Computed values

AlSb [#216], Al PKA, bonded to 4 Sb, 144-atom cell at 0 K, kicked along [1 1 0.17], 28° from pointing at a bonded neighbour, on a line that passes 0.5 Å from the Al atom 4.3 Å ahead by r²SCAN molecular dynamics (remark: not checked against measurements; from the kinematics of one head-on collision with a free atom) => kinematic threshold energy E$_{th}$ of incident H ions for any lasting lattice damage 108 eV, kinematic threshold energy E$_{th}$ of incident He ions for any lasting lattice damage 33.3 eV, kinematic threshold energy E$_{th}$ of incident B ions for any lasting lattice damage 18.4 eV, kinematic threshold energy E$_{th}$ of incident F ions for any lasting lattice damage 15.5 eV, kinematic threshold energy E$_{th}$ of incident Ar ions for any lasting lattice damage 15.6 eV, kinematic threshold energy E$_{th}$ of incident As ions for any lasting lattice damage 19.3 eV
a-InZnO (In:Zn = 1:1), In atom (with a share of the trapped electrons; neighbours O at 2.12, 2.19 and 2.29 Å; nearest metal Zn at 2.90 Å; 3.8 Å from the defect) at interstitial H (charge -1; as a hydroxyl; nearest metals Zn at 2.3 Å, Zn at 2.5 Å, In at 2.8 Å, Zn at 3.3 Å and In at 3.3 Å) by LAK ΔSCF on r²SCAN geometries (remark: not checked against measurements; a learned potential made the glass; it may ionize in a larger cell; metals trap two of the electrons, and in HSE06 such forms are almost never as stable as charge +1; without the cell's charged background, about 0.2 eV higher per unit of positive charge) => In 3d binding energy relative to the average for indium in the defect-free film -1.03 eV
Al7BN8 [Cm], interstitial Ru, an ordered alloy by r²SCAN with HSE06 band edges (remark: a lower state may be missing; a charge may not be stable; a further charge may be stable) => highest stable charge state 4 e
one Nb atom in Rh(111) (substitutional site, top surface layer) by BEEF-vdW on rescaled rev-vdW-DF2 geometries (remark: the same calculation in rev-vdW-DF2 missed its lab check on pure metals) => substitution energy of Nb for Rh relative to bulk Nb and bulk Rh -1.53 eV, energy change on moving the impurity to this site from an equivalent site 4.3 Å below the surface 0.33 eV
conversion of adsorbed Ru(cymene)(chd) into adsorbed Ru(cyclo[C(CH(CH$_3$)$_2$)CHCHC(CH$_2$)CHCH])(chd) and adsorbed H on Ru(0001) precovered with 5.7 CO per square nanometre, 1.59 nm² cell, chd: 1,3-cyclohexadiene, cymene: p-cymene by harmonic transition-state theory on optB88-vdW//rev-vdW-DF2 (remark: the same calculation in rev-vdW-DF2 missed its lab check on clean surfaces' barriers; any barrier to entering the layer is left out; may be too fast, as any rise to the separated fragments isn't counted) => log10 of the unblocked reaction probability per gas-surface encounter at 300 °C (no blocking by the layer) 0.0
α-quartz SiO$_2$, complex formed by a silicon monovacancy and arsenic replacing silicon, in its lowest form at each charge by r²SCAN (remark: the supercell may bias an open shell's anisotropy; depends on the cell's size; not checked against measurements) => algebraically smallest eigenvalue of P$_{ij}$, the elastic dipole tensor, in the 0 charge state (positive if the crystal expands) -22.5 eV, median of the three elastic dipole tensor eigenvalues for the defect with charge 0 (positive when the crystal tends to expand) 4.4 eV, maximum eigenvalue of the elastic dipole tensor P$_{ij}$ for q = 0 (positive = expansive) 13.2 eV
zinc-blende SiC, gold replacing silicon, net spin 2 μB at charge -1 and 1 μB at charge -2 by r²SCAN (remark: the spin is unsure; one charge would lose its carrier to a band; such values missed their lab check) => Franck–Condon relaxation energy in charge state -1 after a vertical transition from charge state -2 0.22 eV, electron–phonon coupling strength (Huang–Rhys factor) in charge state -1, from the geometry of charge state -2 4.2, effective phonon energy ħΩ in charge state -1, along the -1/-2 configuration coordinate 39 meV, Franck–Condon relaxation energy in charge state -2 after a vertical transition from charge state -1 0.21 eV, electron–phonon coupling strength (Huang–Rhys factor) in charge state -2, from the geometry of charge state -1 4.0, effective phonon energy ħΩ in charge state -2, along the -1/-2 configuration coordinate 40 meV
N-on-O substitution close to the Al$_2$O$_3$/Al$_{0.25}$Ga$_{0.75}$N(0001) heterointerface, 1.7 Å into the amorphous Al2O3 from interface 2, the N face, (000-1), of Al0.25Ga0.75N against Al2O3, at a site bonded to 3 Al by HSE06 (remark: one site in one model; the defect moves or rebonds away from this site; this method missed its lab check) => effective electron correlation energy, U_eff, of the defect in charge state 0 0.90 eV
saddle point for the gas-phase SiHCl$_3$ + Ga(CH$_3$)$_3$ → SiHCl$_2$CH$_3$ + Ga(CH$_3$)$_2$Cl ligand-exchange reaction, singlet path by ωB97X-D3(BJ) => imaginary-mode wavenumber (magnitude) 102 1/cm, net charge of the first reactant fragment from Hirshfeld population analysis -0.17 e
solid Cu(hfac)2(C5H6N2) (C5H6N2 has SMILES Cc1ccncn1), molecular crystal, space group I41/a, 8 formula units per primitive cell by rev-vdW-DF2 (remark: this method missed its lab check on differences between like compounds; this functional's sublimation energies depend on the pseudopotentials) => electronic sublimation energy (no vibrational corrections) 143.8 kJ/mol, ΔH$_{sub}$(298 K) estimated as ΔE$_{static}$ − 2RT 138.9 kJ/mol, crystal dissociation energy into unrelaxed monomers 159.2 kJ/mol, energy of the gas-phase optimised molecule relative to the isolated molecule in its crystal conformation -15.3 kJ/mol
Mn diffusion along the coincidence interface of Cu(111) with N-terminated wurtzite AlN(000-1), matched at 13:9 surface cells, rotated by 13.9°, AlN strained by -2.2% and -2.2% by RPBE (remark: the same calculation in r2SCAN missed its lab check; an idealized interface; may depend on the cell's width; the cell's two interfaces act on each other across the thin layer) => energy difference between the Mn interstitial or interstitialcy and the most stable state of Mn there 0.39 eV
a-InGaO (In:Ga = 3:1), Ga atom (with a share of the trapped electrons; neighbours O at 1.86, 1.91 and 2.00 Å; nearest metal In at 2.85 Å; 3.43 Å from the defect) at an O vacancy holding one H (charge -1; as H on metal; the missing O was bonded to 2 In and 2 Ga; nearest metals Ga at 1.8 Å, In at 2.3 Å, In at 2.6 Å, Ga at 3.4 Å and Ga at 3.5 Å) by r²SCAN (remark: a learned potential made the glass; the structure isn't a minimum in HSE06; it may ionize in a larger cell; metals trap two of the electrons, and in HSE06 such forms are almost never as stable as charge +1; includes a lasting rearrangement of the glass) => increase in s-electron count within the atomic sphere relative to the same atom without the defect 0.18